{"compound": "tetragonal CsN3(101) with a cubic Rb2PbCl6(111) overlayer", "method": "r2SCAN+rVV10", "work of separation [J/m²]": 0.243, "shortest distance across [Å]": 2.92, "interface dipole [eV]": 1.06}
{"compound": "tetragonal CdZnTe2(001) [zincblende (100)] with a cubic BaO(100) overlayer", "method": "r2SCAN+rVV10", "work of separation [J/m²]": 0.768, "shortest distance across [Å]": 1.91, "interface dipole [eV]": -2.47}
{"compound": "cubic CaO(100) with a SiO2(001) (P41212) overlayer", "method": "r2SCAN+rVV10", "work of separation [J/m²]": 2.45, "shortest distance across [Å]": 1.72, "interface dipole [eV]": 5.30}
{"compound": "hexagonal Ta3AlC2(0001) with a D022 NbGa3(001) overlayer", "method": "r2SCAN+rVV10", "work of separation [J/m²]": 4.66, "shortest distance across [Å]": 2.62, "contact potential [eV]": -0.681}
{"compound": "hexagonal CuAlO2(10-10) with an orthorhombic InGaN2(100) [wurtzite (11-20)] overlayer, coincidence cell 2", "method": "r2SCAN+rVV10", "work of separation [J/m²]": 0.872, "shortest distance across [Å]": 1.82, "interface dipole [eV]": 0.622}
{"compound": "Pnnm FeAs2(101) on Fd-3m Si(100)", "method": "r2SCAN+rVV10", "work of separation [J/m²]": 2.22, "shortest distance across [Å]": 2.30, "interface dipole [eV]": -0.131}
{"compound": "hexagonal BaAgSb(10-10) with a cubic InSb(100) overlayer, coincidence cell 2", "method": "r2SCAN+rVV10", "work of separation [J/m²]": 0.798, "shortest distance across [Å]": 2.84}
{"compound": "tetragonal AgAlSe2(101) with a bcc Ta(110) overlayer, coincidence cell 2", "method": "r2SCAN+rVV10", "remark": "this method failed a lab check: work of separation", "work of separation [J/m²]": 2.24}